Computed values

We ran r2SCAN on Cu4HfO4 in P-3m1 and found that its volume per atom is 13.1 Å³/atom.

We ran r2SCAN on YMnNi in Imma and found that its volume per atom is 17.1 Å³/atom.

When CsPbVSe4 in P212121 is calculated with r2SCAN+rVV10, the volume per atom is 32.1 Å³/atom.

We ran r2SCAN+U on Li3Cu2Mg2Cr3O10 in C2/m and found that its volume per atom is 9.1 Å³/atom.

We ran r2SCAN+rVV10 on LaMg3InAs4 in P-42m and found that its volume per atom is 28.3 Å³/atom.

We ran r2SCAN+rVV10 on Au2VSb in C2/m and found that its volume per atom is 19.2 Å³/atom.

We ran r2SCAN+rVV10 on PtIrBr7 in C2/m and found that its volume per atom is 26.9 Å³/atom.

We ran r2SCAN on BaIr2O5 in C2/m and found that its volume per atom is 14.1 Å³/atom.

We ran r2SCAN on Hf2MoO5 in P-1 and found that its volume per atom is 12.3 Å³/atom.

When HfMo2Mn in P4mm is calculated with r2SCAN, the volume per atom is 16.7 Å³/atom.

We ran r2SCAN on Fe2RhAl3 in C2/m and found that its volume per atom is 12.9 Å³/atom.

When Ba3Nb2Mo2O12 in I41/amd is calculated with r2SCAN, the volume per atom is 13.7 Å³/atom.

We ran r2SCAN+U on CuFeHf2O6 in R3 and found that its volume per atom is 11.7 Å³/atom.

When ReFeNi2 in P-1 is calculated with r2SCAN, the volume per atom is 12.0 Å³/atom.

When SnSb2O7 in C2/c is calculated with r2SCAN+rVV10, the volume per atom is 11.6 Å³/atom.

When Cu5AlO3S in P-1 is calculated with r2SCAN+rVV10, the volume per atom is 12.2 Å³/atom.

We ran r2SCAN on Rb2FeAl3 in C2/m and found that its volume per atom is 38.7 Å³/atom.

We ran r2SCAN on Ag2PtZrO5 in Cmcm and found that its volume per atom is 13.6 Å³/atom.

We ran r2SCAN on Sr2Y2Al3TaO12 in P1 and found that its volume per atom is 11.0 Å³/atom.

When RhOSe in F-43m is calculated with r2SCAN+rVV10, the volume per atom is 16.9 Å³/atom.

When SrCa3Pb2Sn2Po6Te2 in Fmmm is calculated with r2SCAN, the volume per atom is 35.6 Å³/atom.

When YPt3In in P-31c is calculated with r2SCAN, the volume per atom is 18.7 Å³/atom.

We ran r2SCAN+U on SrFe2SiO5 in P-1 and found that its volume per atom is 12.8 Å³/atom.

We ran r2SCAN+U on CaMnTc2O6 in P42/nmc and found that its volume per atom is 11.2 Å³/atom.